[DFT-PBEsol] SrNi₂Si (space group R3̄m): elastic tensor component C13 = 31.73 GPa, elastic tensor component C33 = 127.5 GPa, elastic tensor component C44 = 18.09 GPa, Drude ħω_p (rms average over x, y and z) = 5.543 eV, in-plane Drude plasma frequency = 6.654 eV, Drude ħω_p (c-axis component) = 1.900 eV
[DFT-PBEsol] AuCu₂Zn (space group I4̄m2): elastic tensor component C13 = 141.1 GPa, elastic tensor component C33 = 188.1 GPa, elastic tensor component C44 = 59.09 GPa, Poisson's ratio (Hill) = 0.383, vL (polycrystal) = 4.146 km/s, polycrystalline transverse sound velocity = 1.803 km/s
[DFT-PBEsol] FrLi₃S₂ (space group P3̄m1): elastic tensor component C13 = 6.60 GPa, elastic tensor component C33 = 8.04 GPa, elastic tensor component C44 = 6.17 GPa, Poisson's ratio (Hill) = 0.290, vL (polycrystal) = 2.290 km/s, polycrystalline transverse sound velocity = 1.246 km/s
[DFT-PBEsol] Ga₂Al₃P₂As₃ (space group R3m): elastic tensor component C13 = 38.89 GPa, elastic tensor component C33 = 152.6 GPa, elastic tensor component C44 = 38.37 GPa, Poisson's ratio (Hill) = 0.260, empirically predicted hardness HV = 6.603 GPa, vL (polycrystal) = 5.908 km/s